Simulation summary

At the DFT (PBEsol) level, LaYHf₂O₇ (Imma) shows an electron effective mass of 0.66 electron masses. According to DFT (LDA), MgSn₃O₄ (P4mm) (keeping the CdSn₃O₄ lattice) has an electron effective mass of 0.45 electron masses. At the AM05 level, Hf3Ge2SiN8 (Pm) shows an electron effective mass of 0.43 electron masses. According to DFT (PBE), HfGeO₄ (P4̄m2) has an electron effective mass of 0.24 electron masses.